Simulation summary

[r2SCAN] amorphous InGaZnO4 (cooled at 270 K/ps), In atom (bonded to 6 O; 3.55 Å from the defect) at an O vacancy holding one H (charge -1; as H on metal; the missing O was bonded to 2 In, 1 Ga and 1 Zn; nearest metals Ga at 1.8 Å, Zn at 1.9 Å, In at 2.3 Å, In at 3.5 Å and In at 3.6 Å) (remark: such values missed their lab check, which had only other elements; a learned potential made the glass; metals trap two of the electrons, and in HSE06 such forms are almost never as stable as charge +1; includes a lasting rearrangement of the glass): ¹¹⁵In NQCC (C_Q) = 115 MHz, electric field gradient asymmetry parameter = 0.56